DFT results

Task: estimate the r2SCAN with half a core hole result for the O atom (of those within 4 Å) whose 1s level changes most at an O vacancy (charge 0) in amorphous InGaZnO_x (In/Ga/Zn molar ratio 4/2/3) (remark: such values missed their lab check; a learned potential made the glass; some sites may ionize in a larger cell; some sites include a lasting rearrangement of the glass).
Answer: shift of the centroid of the O K-edge absorption (relative to the same atom without the defect, mean over 15 sites) -0.12 eV, shift of the centroid of the O K-edge absorption (relative to the same atom without the defect, lowest of 15 sites) -0.40 eV, shift of the centroid of the O K-edge absorption (relative to the same atom without the defect, highest of 15 sites) 0.37 eV and scatter (1σ) of the shift of the centroid of the O K-edge absorption (over 15 sites) 0.22 eV

Task: estimate the r2SCAN with a full core hole result for a hydroxyl's O at interstitial H (charge +1) in amorphous InGaZnO4 (remark: such values missed their lab check; a learned potential made the glass; some sites aren't minima in HSE06; some sites include a lasting rearrangement of the glass).
Answer: shift of the centroid of the O K-edge absorption (relative to the same atom without the defect, mean over the 8 sites where it's bonded to 1 In and 1 Ga) 0.95 eV, shift of the centroid of the O K-edge absorption (relative to the same atom without the defect, mean over the 8 sites where it's bonded to 1 In, 1 Ga and 1 Zn) 0.74 eV, shift of the centroid of the O K-edge absorption (relative to the same atom without the defect, mean over the 4 sites where it's bonded to 1 In and 1 Zn) 0.73 eV and shift of the centroid of the O K-edge absorption (relative to the same atom without the defect, mean over the 11 sites where it's bonded to 1 In and 2 Zn) 0.91 eV